We ran PBEsol ΔSCF on r²SCAN geometries on Cl replacing O next to F replacing O in α-aluminum(III) oxide (charge -2, atom: Al with 1 F at 1.78 Å, 2 O at 1.94 to 2.07 Å, 1 Al at 2.31 Å and 1 Cl at 2.48 Å, part of the defect) (remark: such values missed their lab check, which had only other elements) and found that its Al 2p BE shift vs. pristine crystal is -3.48 eV.

When a surface Ti atom (bonded to 6 O; 1.4 Å below the adsorbate-free surface's top heavy atom) beside the adsorbed product of the step O-H* + Ti(OEt)4 → O-Ti(OEt)3* + EtOH on hydroxylated anatase TiO2(001) surface (4.7 terminal OH/nm²) (surface coverage 0.78 nm⁻²) is calculated with r²SCAN on r²SCAN+rVV10 geometries (remark: the real surface's full reconstruction is left out; the product may have lower forms), the Bader atomic charge q(Ti) in the electronic ground state is 2.29 e and the Bader atomic charge q(Ti) in the core-hole final state, hole charge counted is 2.09 e.

When Mg replacing Si next to Ti replacing Si in 4H-carborundum (P63mc) (4H polytype, charge -1, spin 1/2, on the quasi-cubic site of Si and the quasi-cubic site of Si, about C1 symmetry, nucleus: Si with 4 C at 1.85 to 1.88 Å, 1.85 Å from the atom with the most spin) is calculated with DD-PBE0 on HSE06 geometries, the ∫(ρ↑ − ρ↓) dV over the atom's Voronoi cell is 0.003 electrons.

We ran r2SCAN on an O atom (bonded to 4 In; 3.16 Å from the defect) at an O vacancy (charge +2; the missing O was bonded to 3 In; nearest metals In at 2.3 Å, In at 2.4 Å, In at 2.8 Å, In at 3.6 Å and In at 3.6 Å) in non-crystalline In–Ga–Zn oxide with [In]:[Ga]:[Zn] = 4:1:1 (remark: not checked against measurements; a learned potential made the glass; includes a lasting rearrangement of the glass; without the cell's charged background, about 0.2 eV higher per unit of positive charge; with the core hole its sign may differ) and found that its initial-state chemical shift of the O 1s binding energy from its mean in the defect-free film is -0.21 eV and its initial-state O 1s core-level binding energy shift relative to the same atom in the defect-free structure is 0.17 eV.

When Mg replacing B next to O replacing N in h-boron nitride (P63/mmc) (at the measured lattice, charge -1, spin 1/2, about Cs symmetry, nucleus: Mg with 3 N at 1.92 to 2.29 Å and 1 O at 2.01 Å, part of the defect, 2.39 Å from the atom with the most spin) is calculated with r²SCAN on HSE06 geometries (remark: the isotropic part lacks core polarization), the ²⁵Mg isotropic hyperfine coupling constant is -46.6 MHz and the b(²⁵Mg) = (A∥ − a)/2 is -4.02 MHz.

When Au on Ga's site in wurtzite GaN (P63mc) (charge 0, spin 1, about Cs symmetry, nucleus: Au with 4 N at 2.12 to 2.20 Å, part of the defect and with the most spin) is calculated with HSE06 (remark: the ground state is unsure), the ∫(ρ↑ − ρ↓) dV over the atom's Voronoi cell is 0.627 electrons, the s-orbital spin population in the atom's PAW sphere is -0.020 electrons, the integrated p spin density inside the atomic PAW sphere is 0.076 electrons and the d-orbital spin population in the atom's PAW sphere is 0.527 electrons.

When interstitial S (S_i) diffusion in dinickel silicide (Ni2Si) (Pnma) (∥ [010] (fastest axis), P_S2 = 1 bar, hypothetical dilute solid solution with no compound formed) is calculated with r²SCAN+rVV10 + harmonic transition-state theory on rescaled r²SCAN geometries and vibrations (remark: not checked against measurements; the small cell strains the interstitial, raising its energy; the small cell strains the saddle, raising its energy; an unconverged hop may be higher), the log10 permeability in atoms/(m·s) at 100 °C is -36.2, the log10 permeability in atoms/(m·s) at 400 °C is -12.6 and the log10 permeability in atoms/(m·s) at 800 °C is -1.6.

When oxygen vacancy in amorphous mixed In–Mg oxide, metal ratio In:Mg = 5:1 (per-site values, averaged) is calculated with HSE06 (remark: a learned potential made the glass; not checked against measurements), the minimum activation energy for a single vacancy jump, charge state +2 is 0.61 eV.